Task: estimate the PBEsol result for Fe6PdNi (P4/mmm) (-4.5% biaxial strain in the (001) plane).
Answer: lattice constant a 3.714 Å, lattice constant c 6.772 Å, density 8.889 g/cm³, mean distance to the nearest neighbour 2.480 Å, shortest distance from Pd to its first shell of neighbours 2.582 Å and longest distance from Pd to its first shell of neighbours 3.386 Å

Q: What does PBEsol give for GaInSb2 (P3m1)?
A: The volume is 31.6 Å³/atom.

Task: estimate the optB88-vdW result for ZrHfO4 (I41/a) (remark: doubtful).
Answer: hole mass (harmonic mean over directions) 1.601 m_e

Task: estimate the LDA result for GeSi5N8 (I-4).
Answer: electron effective mass 0.64 m_e

Task: estimate the PBE result for Mg3Zn2O5 (C2/m) (-0.8% biaxial strain in the (001) plane) (remark: doubtful).
Answer: hole mass (harmonic mean over directions) 0.999 m_e

Q: What does vdW-DF give for Y2FeCo3B4 (C222)?
A: The volume is 12.4 Å³/atom.

Task: estimate the PBEsol result for ScCu3Se3 (R-3) (at 10 GPa).
Answer: electron effective mass 0.73 m_e

Task: estimate the HSE06@PBE result for SiC7 (P-43m) ((001)-plane biaxial strain: +2%).
Answer: calculated band gap 3.20 eV

Q: What does PBE give for Nb?
A: The density of states within about 0.2 eV of the Fermi level is 1.555 states/eV per atom and the mean Fermi velocity is 5.493 10⁵ m/s.

Q: What does PET-OMat-S (machine-learned potential) give for AlGaSb2 (P-4m2) (under uniaxial strain of +2% in the [110] direction) (remark: without LO-TO splitting)?
A: The highest zone-center phonon is 313 cm-1.

Q: What does PET-OMAD-S (machine-learned potential) give for beta-tin-type InSb (I-4m2) (-1% biaxial strain in the (001) plane)?
A: The energy relative to the unstrained cell is 1.762 meV/atom and the mean in-plane stress, positive in tension is -1.075 GPa.

Task: estimate the GLLB-SC result for Al3Ga2InP6 (Pm) ((010)-plane biaxial strain: +0.5%) (remark: doubtful).
Answer: electron effective mass 0.41 m_e

Q: What does PBEsol give for SnAlCo3S2 (R-3m)?
A: The volume is 14.1 Å³/atom.

Q: What does MACE-MPA-0 (machine-learned potential) give for Al2TiLaO6 (Imm2)?
A: The formation energy is -3.13 eV/atom.

Q: What does PBE+D3(BJ) give for MoWSe4 (P-6m2) ((0001)-plane biaxial strain: +2%) (remark: doubtful)?
A: The electron effective mass is 0.57 m_e.

Q: What does LDA give for HfPtS4 (P2/m) (-4.5% uniaxial strain along [001])?
A: The hole mass (harmonic mean over directions) is 0.489 m_e, the energy relative to the unstrained cell is 12.60 meV/atom and the uniaxial stress, positive in tension is -4.620 GPa.